V_O near the a-HfO2/a-SiO2 interface, model 2 (1.8 Å into the amorphous HfO2 from interface 1, total charge 0, reaction: among the atoms of the O vacancy + H2, a step that breaks Hf-O, Hf-O, Hf-H, Hf-H, Hf-O and Hf-O and forms Hf-H, Hf-H, Hf-O and Hf-H) was studied in r2SCAN+rVV10 (remark: one path at one site in one model; a more direct path may be much lower; not checked against measurements), where its forward activation energy equals 0.50 eV and its E_TS − E_FS equals 1.25 eV.
an As dangling bond (backed by one Al, one Ga and one In) near the interface of Al2O3 on As-terminated In0.5Ga0.5As(001) (1.0 Å into the In0.5Ga0.5As from interface 2, the lower As-terminated (001) face of In0.5Ga0.5As against Al2O3, total charge 0, reaction: As-H → bare As + H on a nearby anion) was studied in HSE (remark: one path at one site in one model; may include a change elsewhere in the stack; more than one step, with one saddle converged; not checked against measurements), where its forward activation energy equals 1.00 eV and its E_TS − E_FS equals 0.64 eV.
an O vacancy near the interface of SiO2 on polar Al0.25Ga0.75N surfaces (3.0 Å into the amorphous SiO2 from interface 1, the metal face, (0001), of Al0.25Ga0.75N against SiO2, total charge 0, reaction: Si-Si + H2 → Si-H + H-Si) was studied in r²SCAN (remark: one path at one site in one model; not checked against measurements), where its forward activation energy equals 0.56 eV, its E_TS − E_FS equals 1.85 eV and its energy change of the reaction (products minus reactants) equals -1.30 eV.
a Ge dangling bond with three Ge back-bonds in the near-interface region of Ge(001) covered by SiO2 (1.1 Å into the Ge from interface 2, total charge 0, reaction: Ge• + H2O → Ge-OH + H) was studied in r2SCAN+rVV10 (remark: one path at one site in one model; the released atom ends up bonded, not free; a higher saddle may be missing; not checked against measurements), where its forward activation energy equals 1.71 eV and its E_TS − E_FS equals 0.67 eV.
Within r²SCAN, N-vacancy defect near the interface between Si3N4 and Si(001) (0.5 Å into the Si from interface 2, total charge +1, reaction: among the atoms of the N vacancy + H2, a step that breaks Si-Si and H-H and forms Si-H, Si-H and Si-H) (remark: one path at one site in one model; a more direct path may be much lower; not checked against measurements) is found to have a forward activation energy of 0.40 eV and an E_TS − E_FS of 1.46 eV.
Within HISS, a near-interface V_N in a pseudomorphic Al0.25Ga0.75N/GaN(0001) heterostructure (4.2 Å into the GaN from interface 1, the Ga face, (0001), of GaN against Al0.25Ga0.75N, total charge +1, reaction: the N vacancy + H2 → 2 H on its cations) (remark: one path at one site in one model; not checked against measurements) is found to have a forward activation energy of 0.18 eV, an E_TS − E_FS of 2.16 eV and an energy change of the reaction (products minus reactants) of -1.98 eV.
near-interface trivalent silicon (two Si back bonds, one O back bond), HfSiO4 on Si(001) (0.6 Å into the Si from interface 2, the lower (001) face of Si against HfSiO4, total charge 0, reaction: Si-H → bare Si + H on a nearby anion) was studied in HISS (remark: one path at one site in one model; the same calculation in HSE06 missed its lab check), where its forward activation energy equals 2.65 eV, its E_TS − E_FS equals 0.64 eV and its energy change of the reaction (products minus reactants) equals 2.01 eV.
a Ga DB backed by three N atoms near the GaN(0001)/Al2SiO5 interface (0.9 Å into the GaN from interface 1, the Ga face, (0001), of GaN against Al2SiO5, total charge 0, reaction: among the atoms of Ga• + H2, a step that breaks H-H and forms Ga-H) was studied in HSE (remark: one path at one site in one model; a more direct path may be much lower; not checked against measurements), where its forward activation energy equals 0.60 eV.
a Ge dangling bond (backed by three Si) near the interface of SiO2 on relaxed Si0.75Ge0.25(001) (0.5 Å into the Si0.75Ge0.25 from interface 2, total charge 0, reaction: Ge-H → bare Ge + H in a nearby bond) was studied in HISS (remark: one path at one site in one model; more than one step, with one saddle converged; the same calculation in HSE06 missed its lab check), where its forward activation energy equals 2.61 eV.
Within r²SCAN, near-interfacial oxygen vacancy in the HfO2/GaN(0001) system (3.0 Å into the amorphous HfO2 from interface 1, the Ga face, (0001), of GaN against HfO2, total charge +1, reaction: H in the O vacancy → the vacancy + H on a nearby anion) (remark: one path at one site in one model; not checked against measurements) is found to have a forward activation energy of 3.00 eV.
an O vacancy near the interface of SiO2 on the polar faces of 4H-SiC (model 4) (3.3 Å into the amorphous SiO2 from interface 1, the Si face, (0001), of 4H-SiC against SiO2, total charge 0, reaction: Si-Si + a free H atom → Si• + H-Si, or a bridge of H) was studied in RPBE (remark: one path at one site in one model; may include a change elsewhere in the stack; a doubtful saddle; no saddle lies above both ends; not checked against measurements), where its forward activation energy equals 0.00 eV and its E_TS − E_FS equals 1.70 eV.
Within r2SCAN+rVV10, V_O near the amorphous-Al2O3/SnO(001) interface (1.7 Å into the amorphous Al2O3 from interface 1, total charge 0, reaction: the O vacancy + H2 → 2 H on its cations) (remark: one path at one site in one model; not checked against measurements) is found to have a forward activation energy of 0.77 eV, an E_TS − E_FS of 1.57 eV and an energy change of the reaction (products minus reactants) of -0.80 eV.
an O vacancy near the interface of an amorphous SiO2 layer on a MoS2 monolayer (4.5 Å into the amorphous SiO2 from interface 1, total charge 0, reaction: Si-Si + H2O → Si-OH + H-Si) was studied in RPBE (remark: one path at one site in one model; may include a change elsewhere in the stack; the reactants have a lower arrangement; not checked against measurements), where its forward activation energy equals 2.33 eV.
Within HSE, a Si dangling bond back-bonded to three N atoms near the interface of Si3N4 on the polar faces of Al0.25Ga0.75N (1.0 Å into the amorphous Si3N4 from interface 2, the N face, (000-1), of Al0.25Ga0.75N against Si3N4, total charge 0, reaction: Si-H + HCl → Si-Cl + H2) (remark: one path at one site in one model; not checked against measurements) is found to have a forward activation energy of 0.65 eV, an E_TS − E_FS of 0.77 eV and an energy change of the reaction (products minus reactants) of -0.12 eV.
A Si dangling bond (backed by two Si and one Ge, a centre of the Pb family) near the interface of SiO2 on Si0.5Ge0.5(001) strained to Si (0.9 Å into the Si0.5Ge0.5 from interface 1, total charge 0, reaction: Si• + HF → Si-F + H) was studied in RPBE (remark: one path at one site in one model; the released atom ends up bonded, not free; an end point may not be fully relaxed; more than one step, with one saddle converged; not checked against measurements), where its forward activation energy equals 1.10 eV.
an interfacial Si dangling bond with two Si and one Ge neighbours at HfO2/SiO2 on Si0.75Ge0.25(001) coherently strained to Si (0.4 Å into the Si0.75Ge0.25 from interface 1, the upper (001) face of Si0.75Ge0.25 against SiO2, total charge 0, reaction: Si-H + H2O → Si-OH + H2) was studied in RPBE (remark: one path at one site in one model; more than one step, with one saddle converged; not checked against measurements), where its forward activation energy equals 2.71 eV.